ωB97X-D3(BJ) predicts that gaseous W(CO)4(NCMe)⁻ (doublet, anion of: (acetonitrile)tetracarbonyltungsten) has a Hirshfeld spin population on the MeCN ligand of 0.26.